## AlH<sub>3</sub>(N(CH<sub>3</sub>)<sub>3</sub>)* on Al/Ni-terminated NiAl(110) precovered with 2.1 PF<sub>3</sub> nm⁻², surface cell area 0.94 nm²
rev-vdW-DF2 results
shortest Al-Ni distance (adsorbate Al, surface Ni): 2.44 angstrom
shortest Al_ads–Al_surf distance: 2.87 angstrom
shortest H-Ni distance (adsorbate H, surface Ni): 1.55 angstrom
Al–N bond length in the adsorbate: 2.08 angstrom
C–N bond length in the adsorbate: 1.49 angstrom
longest Al–H bond in the adsorbed species: 1.84 angstrom